With DFT (r2SCAN), we obtain for SnAlLa$_{4}$O (Cmcm, #63) a 5d-projected electron count per La site in the occupied bands of 1.9, an occupied La 5d band center relative to the Fermi level of -1.90 eV, a 4f-projected electron count per La site in the occupied bands of 0.1, an occupied La 4f band center relative to the Fermi level of -2.02 eV, a 3p-projected electron count per Al site in the occupied bands of 2.2 and an occupied Al 3p band center relative to the Fermi level of -1.13 eV.
With r2SCAN+rVV10, we obtain for GdPSe$_{2}$S$_{2}$ (P$\bar{1}$, #2) a 5d-projected electron count per Gd site in the occupied bands of 1.8, a 4f-projected electron count per Gd site in the occupied bands of 7.1, a gadolinium 4f band centre (filled states only, valence band top at zero) of -4.52 eV, a 3p-projected electron count per P site in the occupied bands of 2.9, a 4p-projected electron count per Se site in the occupied bands of 4.4 and a selenium 4p band centre (filled states only, valence band top at zero) of -2.00 eV.
With r2SCAN+rVV10, we obtain for AcBaBrO2 (I4mm) a 5p-projected electron count per Ba site in the occupied bands of 5.8, a barium 5p band centre (filled states only, valence band top at zero) of -10.36 eV, a 6d-projected electron count per Ac site in the occupied bands of 1.3, an actinium 6d band centre (filled states only, valence band top at zero) of -1.63 eV, a 5f-projected electron count per Ac site in the occupied bands of 0.5 and an actinium 5f band centre (filled states only, valence band top at zero) of -1.11 eV.
Calculations on C$_{24}$H$_{16}$Br$_{4}$Cu$_{2}$FeN$_{8}$ (P$\bar{1}$, #2) with r2SCAN+rVV10 yield a 3d-projected electron count per Cu site in the occupied bands of 9.6, a copper 3d band centre (filled states only, valence band top at zero) of -1.71 eV, a 3d-projected electron count per Fe site in the occupied bands of 6.5, an iron 3d band centre (filled states only, valence band top at zero) of -1.14 eV, a 2p-projected electron count per C site in the occupied bands of 2.5 and a carbon 2p band centre (filled states only, valence band top at zero) of -5.66 eV.
Calculations on Sn$_{2}$PtIr (Pmma, #51) with DFT (r2SCAN) yield a 5d-projected electron count per Pt site in the occupied bands of 9.0, an occupied Pt 5d band center relative to the Fermi level of -3.70 eV, a 5d-projected electron count per Ir site in the occupied bands of 8.2, an occupied Ir 5d band center relative to the Fermi level of -2.72 eV, a 5s-projected electron count per Sn site in the occupied bands of 1.4 and an occupied Sn 5s band center relative to the Fermi level of -7.82 eV.
With DFT (r2SCAN), we obtain for InZnNbMg (Pmmm, #47) a 4d-projected electron count per Nb site in the occupied bands of 5.0, an occupied Nb 4d band center relative to the Fermi level of -1.80 eV, a 3d-projected electron count per Zn site in the occupied bands of 10, an occupied Zn 3d band center relative to the Fermi level of -7.45 eV, a 5s-projected electron count per In site in the occupied bands of 1.3 and an occupied In 5s band center relative to the Fermi level of -6.50 eV.
Calculations on Cs3H6KRb2 (C2/m) with r2SCAN+rVV10 yield a 5p-projected electron count per Cs site in the occupied bands of 6.0, a cesium 5p band centre (filled states only, valence band top at zero) of -8.42 eV, a 4p-projected electron count per Rb site in the occupied bands of 6.0, a rubidium 4p band centre (filled states only, valence band top at zero) of -10.62 eV, a 3p-projected electron count per K site in the occupied bands of 6.0 and a potassium 3p band centre (filled states only, valence band top at zero) of -13.32 eV.
With DFT (r2SCAN), we obtain for BiInV2O8 (P-3m1) a 5p-projected electron count per In site in the occupied bands of 0.6, an indium 5p band centre (filled states only, valence band top at zero) of -3.70 eV, a 3d-projected electron count per V site in the occupied bands of 2.9, a vanadium 3d band centre (filled states only, valence band top at zero) of -3.12 eV, a 2p-projected electron count per O site in the occupied bands of 4.8 and an oxygen 2p band centre (filled states only, valence band top at zero) of -2.25 eV.
Calculations on AlAgGe$_{2}$O$_{6}$ (C2/c, #15) with DFT (r2SCAN) yield a 4p-projected electron count per Ge site in the occupied bands of 1.0, a germanium 4p band centre (filled states only, valence band top at zero) of -5.57 eV, a 2p-projected electron count per O site in the occupied bands of 5.1 and an oxygen 2p band centre (filled states only, valence band top at zero) of -3.80 eV.
Calculations on CaScAuSn (F-43m) with DFT (r2SCAN) yield a 3d-projected electron count per Sc site in the occupied bands of 1.8, an occupied Sc 3d band center relative to the Fermi level of -2.21 eV, a 5d-projected electron count per Au site in the occupied bands of 9.7, an occupied Au 5d band center relative to the Fermi level of -4.87 eV, a 5s-projected electron count per Sn site in the occupied bands of 1.6 and an occupied Sn 5s band center relative to the Fermi level of -7.75 eV.
Calculations on Sr2Pb3SnSe6 (C2/m) with r2SCAN+rVV10 yield a 6s-projected electron count per Pb site in the occupied bands of 2.0, a lead 6s band centre (filled states only, valence band top at zero) of -7.56 eV, a 6p-projected electron count per Pb site in the occupied bands of 1.6, a 5s-projected electron count per Sn site in the occupied bands of 1.9, a tin 5s band centre (filled states only, valence band top at zero) of -5.73 eV and a 5p-projected electron count per Sn site in the occupied bands of 1.7.
Calculations on SiP2S6 (R3) with r2SCAN+rVV10 yield a 3p-projected electron count per Si site in the occupied bands of 2.2, a 3p-projected electron count per P site in the occupied bands of 2.9, a 3p-projected electron count per S site in the occupied bands of 4.4 and a sulfur 3p band centre (filled states only, valence band top at zero) of -2.68 eV.
Calculations on Pd8AlSb2 (C2/m) with DFT (r2SCAN) yield a 5p-projected electron count per Sb site in the occupied bands of 3.2 and an occupied Sb 5p band center relative to the Fermi level of -4.47 eV.
With DFT (r2SCAN), we obtain for GaZnSc$_{3}$ (Cmcm, #63) a 3d-projected electron count per Sc site in the occupied bands of 1.9, an occupied Sc 3d band center relative to the Fermi level of -1.43 eV, a 3d-projected electron count per Zn site in the occupied bands of 9.9, an occupied Zn 3d band center relative to the Fermi level of -7.37 eV, a 4s-projected electron count per Ga site in the occupied bands of 1.3 and an occupied Ga 4s band center relative to the Fermi level of -6.58 eV.
With DFT (r2SCAN), we obtain for Sr2Ag3AlGe4 (P-4m2) a 4d-projected electron count per Ag site in the occupied bands of 9.8, an occupied Ag 4d band center relative to the Fermi level of -5.35 eV, a 3p-projected electron count per Al site in the occupied bands of 2.1, an occupied Al 3p band center relative to the Fermi level of -4.19 eV, a 4s-projected electron count per Ge site in the occupied bands of 1.6 and an occupied Ge 4s band center relative to the Fermi level of -8.40 eV.
With DFT (r2SCAN), we obtain for Sc$_{10}$As$_{3}$Se$_{3}$ (P$\bar{6}$2m, #189) a 4p-projected electron count per Se site in the occupied bands of 4.6 and an occupied Se 4p band center relative to the Fermi level of -5.48 eV.
Calculations on Ga$_{5}$RuY (P4/mmm, #123) with DFT (r2SCAN) yield a 4p-projected electron count per Ga site in the occupied bands of 1.9 and an occupied Ga 4p band center relative to the Fermi level of -3.44 eV.
Calculations on KAlSi3O8 (P-1) with DFT (r2SCAN) yield a 2p-projected electron count per O site in the occupied bands of 5.2 and an oxygen 2p band centre (filled states only, valence band top at zero) of -2.61 eV.
With DFT (r2SCAN), we obtain for AgSrBaGe$_{3}$ (Fmmm, #69) a 4p-projected electron count per Ge site in the occupied bands of 3.4 and an occupied Ge 4p band center relative to the Fermi level of -2.76 eV.
Calculations on Ga$_{6}$Fe$_{6}$Mg (Immm, #71) with DFT (r2SCAN) yield a 3d-projected electron count per Fe site in the occupied bands of 6.8, an occupied Fe 3d band center relative to the Fermi level of -2.62 eV, a 4s-projected electron count per Ga site in the occupied bands of 1.3, an occupied Ga 4s band center relative to the Fermi level of -6.80 eV, a 4p-projected electron count per Ga site in the occupied bands of 2.5 and an occupied Ga 4p band center relative to the Fermi level of -3.68 eV.
Calculations on TaZnGa (Amm2) with DFT (r2SCAN) yield a 4p-projected electron count per Ga site in the occupied bands of 2.7 and an occupied Ga 4p band center relative to the Fermi level of -4.50 eV.
Calculations on In$_{5}$TlBr$_{6}$ (C2/m, #12) with r2SCAN+rVV10 yield a 6s-projected electron count per Tl site in the occupied bands of 2.0, a thallium 6s band centre (filled states only, valence band top at zero) of -4.87 eV, a 6p-projected electron count per Tl site in the occupied bands of 0.8, a 5s-projected electron count per In site in the occupied bands of 1.9, an indium 5s band centre (filled states only, valence band top at zero) of -3.12 eV and a 5p-projected electron count per In site in the occupied bands of 0.8.
With DFT (r2SCAN), we obtain for In$_{5}$S$_{8}$ (F$\bar{4}$3m, #216) a 5s-projected electron count per In site in the occupied bands of 0.9, an occupied In 5s band center relative to the Fermi level of -5.79 eV, a 5p-projected electron count per In site in the occupied bands of 1.5, a 3p-projected electron count per S site in the occupied bands of 4.6 and an occupied S 3p band center relative to the Fermi level of -1.97 eV.
With DFT (r2SCAN), we obtain for SnIn$_{3}$Ba (Cmcm, #63) a 5p-projected electron count per Ba site in the occupied bands of 6.0, an occupied Ba 5p band center relative to the Fermi level of -14.70 eV, a 5s-projected electron count per In site in the occupied bands of 1.2, an occupied In 5s band center relative to the Fermi level of -5.65 eV, a 5p-projected electron count per In site in the occupied bands of 2.2 and an occupied In 5p band center relative to the Fermi level of -3.20 eV.
Calculations on Ga$_{3}$Co (Pnma, #62) with DFT (r2SCAN) yield a 3d-projected electron count per Co site in the occupied bands of 8.0, an occupied Co 3d band center relative to the Fermi level of -1.89 eV, a 4s-projected electron count per Ga site in the occupied bands of 1.1, an occupied Ga 4s band center relative to the Fermi level of -6.56 eV, a 4p-projected electron count per Ga site in the occupied bands of 2.1 and an occupied Ga 4p band center relative to the Fermi level of -4.37 eV.
With DFT (r2SCAN), we obtain for LaCa$_{2}$SbO$_{6}$ (R$\bar{3}$, #148) a 5d-projected electron count per La site in the occupied bands of 1.2, a lanthanum 5d band centre (filled states only, valence band top at zero) of -2.13 eV, a 4f-projected electron count per La site in the occupied bands of 0.3, a lanthanum 4f band centre (filled states only, valence band top at zero) of -1.07 eV, a 5s-projected electron count per Sb site in the occupied bands of 0.7 and an antimony 5s band centre (filled states only, valence band top at zero) of -6.86 eV.
With r2SCAN+rVV10, we obtain for Y5Ni2Te2 (Cmcm) a 5p-projected electron count per Te site in the occupied bands of 4.5 and an occupied Te 5p band center relative to the Fermi level of -4.12 eV.
Calculations on AuPd$_{4}$Sr$_{2}$Ge$_{3}$ (P$\bar{4}$m2, #115) with DFT (r2SCAN) yield a 4d-projected electron count per Pd site in the occupied bands of 9.4, an occupied Pd 4d band center relative to the Fermi level of -3.33 eV, a 5d-projected electron count per Au site in the occupied bands of 9.8, an occupied Au 5d band center relative to the Fermi level of -4.45 eV, a 4s-projected electron count per Ge site in the occupied bands of 1.6 and an occupied Ge 4s band center relative to the Fermi level of -8.74 eV.
Calculations on Zr4CuInC2 (P-6m2) with DFT (r2SCAN) yield a 5p-projected electron count per In site in the occupied bands of 2.3, an occupied In 5p band center relative to the Fermi level of -2.27 eV, a 2p-projected electron count per C site in the occupied bands of 3.3 and an occupied C 2p band center relative to the Fermi level of -3.28 eV.
Calculations on YNi2RuB (P4/mmm) with DFT (r2SCAN) yield a 4d-projected electron count per Y site in the occupied bands of 2.1, an occupied Y 4d band center relative to the Fermi level of -2.78 eV, a 3d-projected electron count per Ni site in the occupied bands of 8.8, an occupied Ni 3d band center relative to the Fermi level of -2.12 eV, a 4d-projected electron count per Ru site in the occupied bands of 7.5 and an occupied Ru 4d band center relative to the Fermi level of -2.48 eV.
With DFT (r2SCAN), we obtain for Ni$_{4}$TaP$_{2}$ (P4$_{2}$/mnm, #136) a 5d-projected electron count per Ta site in the occupied bands of 4.3, an occupied Ta 5d band center relative to the Fermi level of -3.13 eV, a 3d-projected electron count per Ni site in the occupied bands of 8.8, an occupied Ni 3d band center relative to the Fermi level of -2.43 eV, a 3p-projected electron count per P site in the occupied bands of 3.8 and an occupied P 3p band center relative to the Fermi level of -5.97 eV.
Calculations on C$_{6}$H$_{10}$Cl$_{2}$N$_{4}$ (P2$_{1}$/c, #14) with r2SCAN+rVV10 yield a 3p-projected electron count per Cl site in the occupied bands of 5.7 and a chlorine 3p band centre (filled states only, valence band top at zero) of -1.43 eV.